Relaxed structures from a DFT study of these cases:
- an O vacancy with added 2 F near the interface of amorphous Al2O3 on β-Ga2O3(-201)
- an O vacancy near the interface of amorphous Al2O3 on β-Ga2O3(-201)

They can include metastable forms and reference structures, such as a clean host or a free molecule. Learned potentials proposed many of the starting structures, and made any amorphous part.

A periodic cell (Al48F2Ga60O161), relaxed in HSE06:
271
Lattice="10.5862 0 0 0.3246 10.5813 0 0 0 25.3893" pbc="T T T"
Al 0.451 9.955 0.015
Ga 3.762 6.647 0.248
Ga 5.962 8.688 0.168
Ga 7.753 0.167 0.434
Ga 9.952 2.321 0.38
Ga 1.737 4.29 0.415
O 3.389 4.873 0.925
O 0.427 5.537 1.05
O 5.432 7.08 1.017
O 7.617 9.072 1.023
O 9.542 0.541 1.105
O 1.05 2.714 1.072
O 4.769 9.978 1.096
O 6.145 4.174 1.224
O 8.419 6.157 1.173
O 3.898 1.95 1.258
O 2.624 7.697 1.279
O 10.49 8.541 1.31
O 1.823 10.454 1.312
O 6.637 1.348 1.356
O 8.867 3.394 1.443
Ga 3.221 9.288 2.146
Ga 2.084 1.619 2.24
Ga 6.418 5.96 2.201
Ga 1.048 7.216 2.236
Ga 8.699 8.049 2.194
Ga 7.263 2.88 2.324
Ga 4.282 3.796 2.252
Ga 5.072 0.798 2.418
Ga 9.354 4.979 2.494
Ga 10.836 10.142 2.608
O 2.731 3.211 3.237
O 7.153 7.41 3.239
O 3.301 0.405 3.295
O 5.489 2.578 3.325
O 7.632 4.672 3.341
O 4.904 5.347 3.255
O 9.899 6.753 3.261
O 0.586 1.122 3.446
O 2.054 6.057 3.445
O 1.477 8.861 3.405
O 9.244 9.511 3.42
O 4.268 8.229 3.462
O 8.287 1.819 3.596
O 10.501 3.968 3.581
O 6.429 10.274 3.555
Ga 3.737 6.556 4.012
Ga 7.776 0.151 4.145
Ga 9.971 2.3 4.138
Ga 1.625 4.393 4.095
Ga 5.97 8.568 4.056
Ga 9.756 6.901 5.14
Ga 3.197 0.535 5.16
Ga 5.385 2.669 5.191
Ga 7.553 4.781 5.2
Ga 1.381 8.972 5.248
O 4.894 0.983 5.717
O 9.258 5.224 5.719
O 0.852 7.297 5.746
O 7.072 3.104 5.76
O 3.064 9.45 5.762
O 3.653 6.629 5.904
O 5.856 8.722 5.93
O 7.688 0.276 5.994
O 2.065 1.724 5.975
O 9.871 2.406 5.992
O 4.23 3.851 5.965
O 1.49 4.506 5.953
O 6.413 5.972 5.968
O 8.613 8.07 5.962
O 10.796 10.18 5.988
Ga 0.502 1.152 6.983
Ga 8.105 2.043 7.014
Ga 2.68 3.265 6.98
Ga 10.285 4.16 6.989
Ga 4.853 5.395 6.959
Ga 1.895 6.254 6.981
Ga 7.054 7.503 6.971
Ga 4.092 8.372 6.97
Ga 9.231 9.608 6.984
Ga 6.254 10.501 6.98
O 9.314 0.795 8.005
O 6.543 1.464 8.001
O 0.914 2.917 7.997
O 8.728 3.591 8.007
O 3.101 5.038 8.001
O 0.337 5.682 8.001
O 5.274 7.138 7.992
O 2.517 7.804 7.971
O 7.459 9.248 7.997
O 4.71 9.918 7.982
O 1.537 0.083 8.224
O 3.721 2.206 8.219
O 5.892 4.333 8.227
O 8.084 6.438 8.225
O 10.266 8.542 8.224
Ga 3.233 0.524 8.768
Ga 5.403 2.658 8.794
Ga 7.577 4.774 8.806
Ga 9.774 6.869 8.796
Ga 1.373 8.984 8.778
Ga 9.204 0.911 9.863
Ga 0.797 3.042 9.857
Ga 2.991 5.148 9.87
Ga 5.182 7.25 9.857
Ga 7.356 9.364 9.859
O 0.313 1.357 10.408
O 2.496 3.467 10.41
O 4.681 5.584 10.442
O 6.872 7.686 10.426
O 9.046 9.81 10.416
O 3.128 0.635 10.629
O 8.047 2.107 10.639
O 10.226 4.234 10.637
O 4.018 8.434 10.631
O 1.263 9.09 10.637
O 6.196 10.567 10.621
O 5.303 2.768 10.659
O 7.483 4.891 10.674
O 1.839 6.333 10.676
O 9.678 6.991 10.661
Ga 1.359 0.279 11.631
Ga 6.488 1.525 11.647
Ga 4.649 9.982 11.626
Ga 3.538 2.407 11.668
Ga 8.674 3.653 11.656
Ga 5.707 4.525 11.714
Ga 0.266 5.762 11.683
Ga 7.899 6.63 11.712
Ga 2.463 7.871 11.663
Ga 10.092 8.735 11.667
O 1.987 1.809 12.635
O 10.708 10.289 12.623
O 4.735 1.167 12.716
O 6.936 3.295 12.738
O 4.13 3.958 12.661
O 6.33 6.067 12.699
O 8.531 8.177 12.659
O 2.878 9.608 12.668
O 7.524 0.446 12.84
O 9.718 2.579 12.835
O 9.127 5.418 12.769
O 0.689 7.537 12.785
O 5.687 8.911 12.838
O 1.3 4.678 12.858
O 3.469 6.845 12.955
Ga 9.222 0.9 13.346
Ga 0.825 2.999 13.389
Ga 7.371 9.351 13.412
Ga 2.97 5.149 13.452
Ga 5.168 7.268 13.462
Al 2.797 9.72 14.435
Al 4.675 1.194 14.52
Al 6.9 3.368 14.537
Al 9.152 5.488 14.59
Al 0.567 7.635 14.597
O 4.451 10.137 14.94
O 6.303 1.747 14.994
O 1.301 0.228 15.146
O 8.56 3.87 15.062
O 0.2 5.968 15.115
O 9.098 0.965 15.182
O 0.745 2.894 15.216
O 5.68 4.517 15.21
O 2.168 8.225 15.157
O 2.889 5.032 15.259
O 8.029 6.667 15.315
O 5.356 7.359 15.306
O 7.279 9.477 15.253
O 3.533 2.292 15.356
O 9.996 8.746 15.399
Al 6.451 6.056 15.916
Al 1.863 1.697 16.006
Al 7.317 0.667 16.11
Al 4.073 3.882 16.09
Al 9.654 2.723 16.202
Al 5.58 9.035 16.156
Al 10.516 10.346 16.163
Al 1.377 5.146 16.442
Al 8.467 8.28 16.418
O 5.641 0.103 17.041
O 7.987 2.262 17.029
Al 2.345 8.294 16.958
O 0.121 1.357 17.121
O 10.502 4.162 17.181
O 8.725 10.196 17.233
O 6.758 8.064 17.334
O 3.959 9.011 17.254
O 2.672 4.164 17.417
O 6.946 5.233 17.387
O 1.515 6.77 17.351
O 2.613 1.004 17.535
O 1.046 9.438 17.454
O 5.112 3.495 17.657
O 9.32 7.184 17.697
Al 4.093 0.097 17.892
Al 6.992 3.381 18.072
Al 1.089 0.407 18.28
Al 8.232 5.921 18.349
Al 3.827 4.09 18.709
Al 0.331 7.406 18.684
Al 7.812 0.484 18.812
Al 10.229 4.087 18.912
O 8.477 4.228 18.965
O 6.641 1.851 19.11
Al 6.633 8.235 19.108
O 4.374 0.381 19.643
O 4.177 5.544 19.639
O 10.679 5.739 19.554
O 2.116 7.885 19.642
O 7.504 6.781 19.706
O 4.938 8.291 19.741
O 7.557 9.592 19.706
O 9.152 0.654 19.891
O 0.475 2.856 19.853
O 10.317 8.561 19.93
O 1.179 0.157 19.951
O 3.485 2.888 19.953
Al 3.607 7.143 20.144
Al 5.215 1.996 20.188
Al 1.958 3.064 20.817
Al 1.253 9.086 20.848
Al 4.435 9.672 20.81
Al 10.541 1.271 20.882
O 5.857 3.658 20.854
Al 9.069 9.57 20.859
Al 5.041 5.241 21.269
Al 0.305 5.823 21.303
Al 7.985 6.479 21.383
O 1.629 4.658 21.64
O 9.228 5.223 21.847
O 4.066 6.78 21.832
O 2.936 9.409 21.786
O 5.428 1.392 21.908
O 8.648 8.003 21.936
O 10.632 10.224 21.909
O 1.566 1.829 21.957
O 6.396 6.215 22.022
O 0.909 7.31 22.016
O 5.543 9.264 22.12
O 9.464 2.195 22.236
O 8.171 10.506 22.303
O 4.175 4.212 22.486
Al 5.578 3.035 22.59
Al 6.191 0.008 22.737
Al 8.849 3.724 22.898
Al 5.468 7.563 22.871
Al 2.661 4.781 23.101
Al 9.321 0.585 23.163
O 7.097 3.785 23.408
Al 3.134 9.429 23.585
Al 1.763 1.748 23.68
Al 1.01 7.364 23.748
Al 8.632 8.274 23.686
O 6.912 7.966 24.02
O 3.093 0.566 24.107
O 2.067 3.45 24.132
O 2.226 6.113 24.215
O 9.885 7.028 24.245
O 4.286 8.167 24.23
O 5.118 2.614 24.342
O 1.54 8.964 24.264
O 0.243 1.065 24.353
O 9.684 4.109 24.434
F 5.229 5.504 24.427
O 9.422 9.726 24.388
O 5.941 0.038 24.502
F 8.314 1.58 24.503
Al 6.03 4.018 24.871
Al 4.545 1.092 25.14
Al 9.601 5.651 25.314

A periodic cell (Al48F2Ga60O161), relaxed in HSE06:
271
Lattice="10.5862 0 0 0.3246 10.5813 0 0 0 25.3893" pbc="T T T"
Al 0.432 9.941 0.003
Ga 5.903 8.68 0.128
Ga 9.889 2.312 0.227
Ga 3.627 6.661 0.267
Ga 7.7 0.152 0.441
Ga 1.585 4.296 0.406
O 5.391 6.961 0.823
O 8.367 3.27 0.87
O 3.267 4.892 0.891
O 7.565 9.055 1.009
O 9.495 0.545 1.064
O 0.903 2.721 1.089
O 0.222 5.474 1.069
O 4.745 9.912 1.146
O 3.857 1.949 1.223
O 6.055 4.176 1.25
O 2.561 7.726 1.306
O 10.459 8.564 1.333
O 1.789 10.473 1.31
O 6.553 1.31 1.359
O 8.405 6.248 1.361
Ga 4.27 3.808 2.13
Ga 6.388 5.953 2.112
Ga 2.032 1.638 2.201
Ga 8.636 8.078 2.209
Ga 3.189 9.314 2.159
Ga 1.01 7.296 2.303
Ga 5.014 0.77 2.413
Ga 7.174 2.88 2.359
Ga 9.41 5.188 2.593
Ga 10.785 10.177 2.59
O 2.702 3.227 3.171
O 4.88 5.352 3.215
O 7.071 7.402 3.23
O 3.26 0.422 3.293
O 5.448 2.558 3.328
O 7.712 4.6 3.32
O 0.556 1.134 3.448
O 2.016 6.071 3.446
O 9.925 6.853 3.368
O 1.446 8.908 3.422
O 9.192 9.545 3.408
O 8.288 1.83 3.52
O 10.467 3.96 3.504
O 4.227 8.221 3.46
O 6.384 10.28 3.58
Ga 3.721 6.538 4.003
Ga 7.731 0.182 4.137
Ga 9.948 2.312 4.138
Ga 1.607 4.386 4.059
Ga 5.924 8.568 4.063
Ga 3.178 0.551 5.155
Ga 5.357 2.677 5.18
Ga 7.549 4.779 5.177
Ga 9.761 6.932 5.236
Ga 1.37 9.005 5.261
O 4.867 0.997 5.731
O 7.056 3.104 5.737
O 9.255 5.23 5.707
O 0.865 7.33 5.782
O 3.055 9.468 5.769
O 1.468 4.508 5.925
O 3.647 6.63 5.903
O 5.835 8.729 5.941
O 7.67 0.305 5.987
O 2.043 1.738 5.97
O 9.848 2.423 5.983
O 4.213 3.862 5.96
O 6.416 5.971 5.958
O 8.591 8.099 5.986
O 10.774 10.2 5.996
Ga 4.849 5.401 6.947
Ga 0.486 1.166 6.986
Ga 8.081 2.06 7.014
Ga 2.664 3.276 6.971
Ga 10.274 4.168 6.987
Ga 1.901 6.263 6.985
Ga 7.034 7.513 6.977
Ga 4.083 8.384 6.974
Ga 9.21 9.637 7.002
Ga 6.234 10.517 6.984
O 9.297 0.814 8.008
O 6.525 1.479 8.002
O 0.897 2.928 7.994
O 8.711 3.606 7.998
O 3.085 5.04 7.998
O 0.324 5.696 7.988
O 5.271 7.141 7.991
O 2.521 7.81 7.986
O 7.444 9.271 8.002
O 4.699 9.926 7.993
O 1.525 0.093 8.223
O 3.703 2.218 8.217
O 5.881 4.343 8.221
O 8.078 6.448 8.222
O 10.258 8.554 8.228
Ga 3.22 0.535 8.769
Ga 5.384 2.672 8.795
Ga 7.565 4.787 8.807
Ga 9.767 6.88 8.803
Ga 1.368 8.992 8.781
Ga 9.196 0.92 9.869
Ga 0.79 3.049 9.859
Ga 2.983 5.154 9.87
Ga 5.176 7.255 9.859
Ga 7.349 9.374 9.866
O 0.308 1.363 10.406
O 2.49 3.472 10.408
O 4.675 5.588 10.438
O 6.868 7.691 10.424
O 9.042 9.817 10.417
O 3.123 0.641 10.63
O 8.04 2.117 10.643
O 10.219 4.242 10.636
O 4.014 8.438 10.633
O 1.26 9.096 10.64
O 6.19 10.576 10.627
O 5.296 2.776 10.659
O 7.476 4.898 10.675
O 1.833 6.339 10.675
O 9.674 6.996 10.665
Ga 1.355 0.284 11.633
Ga 4.644 9.986 11.63
Ga 6.482 1.533 11.652
Ga 3.534 2.413 11.67
Ga 8.669 3.662 11.66
Ga 5.702 4.532 11.717
Ga 0.262 5.768 11.688
Ga 7.893 6.636 11.717
Ga 2.46 7.875 11.666
Ga 10.088 8.742 11.672
O 1.984 1.815 12.633
O 10.704 10.296 12.622
O 4.734 1.176 12.72
O 6.932 3.303 12.743
O 4.126 3.963 12.661
O 6.324 6.074 12.699
O 8.526 8.184 12.659
O 2.879 9.613 12.668
O 7.521 0.452 12.843
O 9.715 2.584 12.835
O 9.123 5.421 12.775
O 0.687 7.54 12.787
O 5.684 8.913 12.839
O 1.299 4.681 12.857
O 3.467 6.846 12.956
Ga 9.219 0.907 13.349
Ga 0.823 3.003 13.391
Ga 7.366 9.357 13.416
Ga 2.967 5.152 13.458
Ga 5.165 7.272 13.471
Al 2.806 9.724 14.435
Al 4.681 1.202 14.525
Al 6.9 3.375 14.544
Al 9.156 5.486 14.599
Al 0.575 7.633 14.601
O 4.46 10.144 14.942
O 6.309 1.752 15.003
O 1.307 0.23 15.142
O 8.562 3.866 15.075
O 0.205 5.966 15.116
O 9.1 0.969 15.185
O 0.749 2.89 15.215
O 5.682 4.525 15.22
O 2.179 8.227 15.152
O 2.89 5.026 15.262
O 8.033 6.666 15.32
O 5.356 7.364 15.313
O 7.277 9.48 15.255
O 3.54 2.298 15.363
O 10 8.742 15.399
Al 6.456 6.065 15.934
Al 1.869 1.694 16.006
Al 7.322 0.662 16.114
Al 4.081 3.885 16.107
Al 9.663 2.716 16.209
Al 5.584 9.041 16.165
Al 10.515 10.342 16.167
Al 1.391 5.146 16.447
Al 8.479 8.277 16.427
Al 2.359 8.302 16.953
O 5.658 0.108 17.057
O 0.129 1.355 17.119
O 7.995 2.244 17.056
O 10.521 4.154 17.18
O 8.737 10.185 17.225
O 1.531 6.775 17.337
O 6.768 8.051 17.335
O 3.968 9.028 17.256
O 2.698 4.184 17.435
O 6.955 5.225 17.396
O 1.055 9.438 17.444
O 2.622 1.01 17.537
O 5.127 3.491 17.671
O 9.332 7.166 17.703
Al 4.109 0.118 17.913
Al 7.002 3.376 18.091
Al 1.098 0.4 18.275
Al 8.235 5.915 18.36
Al 3.854 4.103 18.732
Al 0.355 7.381 18.677
Al 7.827 0.498 18.814
Al 10.259 4.079 18.912
O 8.505 4.229 18.973
Al 6.649 8.232 19.111
O 6.663 1.874 19.168
O 10.76 5.714 19.544
O 2.138 7.869 19.641
O 4.391 0.421 19.661
O 4.205 5.551 19.667
O 7.503 6.766 19.723
O 4.951 8.326 19.721
O 7.584 9.585 19.684
O 0.507 2.843 19.849
O 1.222 0.126 19.939
O 9.202 0.622 19.854
O 10.338 8.523 19.919
O 3.509 2.914 19.986
Al 3.645 7.158 20.126
Al 5.233 2.035 20.262
Al 1.975 3.05 20.821
Al 9.087 9.533 20.833
Al 4.428 9.701 20.804
Al 10.591 1.218 20.86
O 5.817 3.696 20.917
Al 1.271 9.05 20.852
Al 5.057 5.277 21.335
Al 0.384 5.816 21.292
Al 8.015 6.439 21.396
O 1.706 4.639 21.674
O 9.311 5.197 21.798
O 4.117 6.842 21.811
O 2.943 9.416 21.79
O 1.639 1.796 21.948
O 8.668 7.972 21.926
O 10.663 10.163 21.878
O 5.423 1.448 21.983
O 0.93 7.302 22.035
O 6.431 6.218 22.082
O 5.563 9.316 22.086
O 9.59 2.104 22.178
O 8.186 10.484 22.254
Al 6.217 0.042 22.738
Al 5.688 3.095 22.703
O 4.332 4.378 22.749
Al 9.032 3.656 22.783
Al 5.498 7.641 22.823
Al 9.348 0.506 23.119
O 7.343 3.509 23.242
Al 2.693 4.746 23.177
Al 3.133 9.443 23.588
Al 1.785 1.721 23.674
Al 8.628 8.233 23.678
Al 0.953 7.35 23.776
O 6.895 8.031 23.985
O 3.144 0.586 24.112
O 2.103 3.401 24.169
O 2.193 6.109 24.24
O 4.283 8.176 24.2
O 0.256 1.024 24.326
O 9.835 6.967 24.265
O 1.545 8.944 24.279
O 9.462 9.659 24.348
F 8.282 1.427 24.4
O 9.863 4.012 24.353
O 5.93 0.023 24.508
O 5.444 2.661 24.474
F 7.587 5.328 24.73
Al 4.626 1.192 25.118
Al 6.896 3.646 25.061
Al 9.326 5.557 25.262

A periodic cell (Al48F2Ga60O161, charge +2), relaxed in HSE06:
271
Lattice="10.5862 0 0 0.3246 10.5813 0 0 0 25.3893" pbc="T T T"
Al 4.574 3.729 0.162
Ga 3.672 6.742 0.22
Ga 5.973 8.693 0.22
Ga 9.874 2.393 0.318
Ga 1.652 4.407 0.325
Ga 7.703 0.244 0.367
O 5.386 7.046 0.927
O 9.489 0.629 1.048
O 1 2.801 0.968
O 3.341 4.821 1.014
O 0.333 5.587 0.983
O 7.596 9.153 1.028
O 4.762 10.065 1.046
O 3.892 2.115 1.102
O 8.322 6.201 1.16
O 6.564 1.401 1.336
O 2.578 7.765 1.286
O 10.449 8.63 1.303
O 1.792 10.546 1.289
O 8.781 3.493 1.359
O 5.826 4.176 1.382
Ga 1.987 1.73 2.206
Ga 7.187 2.96 2.249
Ga 6.368 5.998 2.185
Ga 0.979 7.306 2.238
Ga 8.649 8.128 2.213
Ga 3.146 9.385 2.155
Ga 5.047 0.888 2.45
Ga 9.279 5.048 2.468
Ga 10.773 10.219 2.594
Ga 4.248 3.968 2.725
O 3.262 0.527 3.229
O 9.846 6.818 3.239
O 7.084 7.48 3.192
O 2.624 3.274 3.283
O 7.553 4.72 3.312
O 0.516 1.215 3.392
O 5.398 2.593 3.432
O 4.867 5.552 3.405
O 2.004 6.122 3.41
O 4.226 8.347 3.422
O 1.44 8.945 3.392
O 9.198 9.59 3.411
O 8.22 1.894 3.54
O 10.429 4.024 3.529
O 6.388 10.329 3.544
Ga 7.729 0.231 4.143
Ga 9.893 2.367 4.132
Ga 1.51 4.492 4.115
Ga 3.623 6.736 4.069
Ga 5.934 8.627 4.068
Ga 3.156 0.572 5.139
Ga 9.716 6.933 5.146
Ga 7.51 4.81 5.193
Ga 5.383 2.645 5.322
Ga 1.336 9.017 5.254
O 4.854 0.959 5.731
O 9.226 5.244 5.684
O 0.827 7.324 5.711
O 3.037 9.477 5.722
O 7.076 3.124 5.765
O 3.595 6.689 5.929
O 8.568 8.101 5.945
O 5.818 8.738 5.93
O 7.654 0.31 5.988
O 2.03 1.759 5.953
O 9.84 2.439 5.98
O 4.198 3.878 5.954
O 1.443 4.551 5.956
O 6.377 5.992 5.971
O 10.753 10.222 5.97
Ga 0.474 1.183 6.976
Ga 8.088 2.062 7.039
Ga 2.643 3.293 6.981
Ga 10.246 4.189 6.998
Ga 4.82 5.422 6.969
Ga 1.851 6.294 7.005
Ga 7.02 7.518 6.973
Ga 4.048 8.405 6.993
Ga 9.196 9.633 6.977
Ga 6.224 10.503 7.005
O 9.29 0.811 8.004
O 6.503 1.488 7.984
O 0.889 2.936 7.989
O 8.705 3.613 8.01
O 3.07 5.057 7.996
O 0.294 5.714 7.989
O 5.242 7.15 7.993
O 2.471 7.843 7.968
O 7.432 9.26 7.996
O 4.676 9.929 7.992
O 1.51 0.104 8.205
O 3.697 2.221 8.201
O 5.866 4.341 8.218
O 8.055 6.45 8.215
O 10.233 8.56 8.206
Ga 3.202 0.545 8.768
Ga 5.372 2.673 8.807
Ga 7.548 4.79 8.81
Ga 9.738 6.893 8.803
Ga 1.33 9.017 8.784
Ga 9.199 0.892 9.87
Ga 0.793 3.025 9.859
Ga 2.987 5.126 9.875
Ga 5.179 7.228 9.865
Ga 7.353 9.341 9.867
O 0.311 1.338 10.406
O 2.495 3.442 10.407
O 4.679 5.558 10.44
O 6.87 7.662 10.429
O 9.045 9.788 10.415
O 3.124 0.62 10.627
O 8.04 2.086 10.64
O 10.221 4.213 10.638
O 4.011 8.409 10.627
O 1.253 9.076 10.638
O 6.194 10.544 10.625
O 5.296 2.748 10.666
O 7.477 4.872 10.677
O 1.833 6.309 10.67
O 9.668 6.969 10.665
Ga 1.355 0.254 11.632
Ga 6.486 1.499 11.647
Ga 4.644 9.953 11.617
Ga 3.536 2.38 11.675
Ga 8.673 3.629 11.652
Ga 5.704 4.5 11.719
Ga 0.264 5.735 11.68
Ga 7.899 6.598 11.722
Ga 2.463 7.841 11.652
Ga 10.089 8.711 11.672
O 1.99 1.775 12.64
O 10.708 10.263 12.627
O 4.742 1.137 12.725
O 6.939 3.264 12.742
O 4.133 3.926 12.669
O 6.333 6.034 12.703
O 8.533 8.144 12.66
O 2.885 9.578 12.656
O 7.52 0.421 12.849
O 9.709 2.556 12.843
O 9.126 5.372 12.789
O 0.691 7.498 12.773
O 5.674 8.88 12.844
O 1.298 4.646 12.856
O 3.468 6.81 12.954
Ga 9.221 0.874 13.342
Ga 0.824 2.966 13.378
Ga 2.967 5.115 13.447
Ga 7.365 9.318 13.387
Ga 5.169 7.229 13.459
Al 2.82 9.661 14.417
Al 4.699 1.15 14.523
Al 6.913 3.322 14.53
Al 9.176 5.414 14.612
Al 0.586 7.57 14.577
O 6.33 1.704 15.024
O 4.463 10.097 14.965
O 8.565 3.792 15.134
O 0.226 5.909 15.124
O 2.198 8.156 15.127
O 1.314 0.138 15.156
O 9.108 0.926 15.187
O 0.758 2.799 15.201
O 5.706 4.477 15.216
O 7.292 9.422 15.237
O 2.896 4.959 15.256
O 8.061 6.603 15.334
O 5.383 7.302 15.306
O 3.555 2.241 15.371
O 10.026 8.68 15.384
Al 6.481 6.006 15.928
Al 1.885 1.616 15.979
Al 7.346 0.567 16.078
Al 4.108 3.838 16.077
Al 5.626 8.959 16.141
Al 9.71 2.63 16.207
Al 10.529 10.271 16.152
Al 1.428 5.107 16.447
Al 8.508 8.222 16.408
Al 2.388 8.22 16.908
O 5.68 0.036 17.056
O 0.149 1.269 17.122
O 8.035 2.083 17.169
O 10.596 4.079 17.173
O 8.78 10.099 17.196
O 1.567 6.722 17.348
O 6.793 8.006 17.338
O 3.999 8.907 17.25
O 6.985 5.184 17.414
O 2.633 0.931 17.519
O 2.782 4.195 17.47
O 1.079 9.329 17.477
O 5.197 3.421 17.619
O 9.36 7.138 17.693
Al 4.415 10.574 17.809
Al 7.049 3.347 18.054
Al 1.115 0.316 18.274
Al 8.284 5.879 18.361
Al 0.368 7.394 18.632
Al 7.901 0.563 18.723
Al 3.978 4.049 18.698
Al 10.339 4.059 18.901
O 8.573 4.181 18.941
Al 6.7 8.231 19.104
O 6.631 1.9 19.215
O 0.194 5.718 19.513
O 4.348 0.192 19.591
O 4.443 5.429 19.728
O 7.567 6.769 19.721
O 2.2 7.766 19.729
O 7.606 9.637 19.654
O 9.264 0.667 19.808
O 5.004 8.138 19.826
O 1.279 0.092 19.949
O 0.652 2.867 19.857
O 10.371 8.523 19.924
O 3.699 2.834 19.965
Al 5.139 1.691 20.104
Al 3.674 6.984 20.189
Al 0.094 1.256 20.832
Al 4.398 9.529 20.796
Al 9.129 9.621 20.799
Al 2.126 3.102 20.852
Al 1.289 9.016 20.873
O 6.595 3.925 21.213
Al 0.459 5.868 21.242
Al 5.273 5.285 21.374
Al 8.085 6.56 21.389
O 1.81 4.732 21.624
O 9.358 5.302 21.77
O 2.949 9.34 21.817
O 5.437 1.413 21.852
O 8.671 8.103 21.945
O 10.684 10.235 21.876
O 1.723 1.849 21.964
O 4.05 6.602 21.966
O 9.636 2.207 22.132
O 6.489 6.364 22.117
O 0.941 7.345 22.053
O 5.561 9.286 22.102
O 7.892 0.033 22.216
O 4.299 4.068 22.264
O 7.151 3.713 22.572
Al 6.248 0.018 22.676
Al 5.529 2.922 22.745
Al 9.032 3.751 22.662
Al 5.517 7.659 22.929
Al 2.964 5.001 23.036
Al 9.378 0.634 23.099
Al 3.089 9.449 23.599
Al 1.842 1.828 23.696
Al 8.637 8.335 23.696
Al 0.953 7.392 23.788
O 3.11 0.561 24.109
O 2.337 3.547 24.127
O 6.919 8.036 24.063
O 9.825 7.06 24.249
O 4.273 8.202 24.224
O 0.276 1.136 24.311
O 9.578 4.145 24.315
O 2.195 6.157 24.27
O 1.504 8.994 24.286
O 6.019 0.073 24.446
F 8.315 1.687 24.396
O 5.135 2.552 24.382
F 4.617 5.216 24.388
O 9.411 9.807 24.352
Al 4.566 0.956 25.166
Al 9.464 5.656 25.276
Al 0.427 10.043 25.384
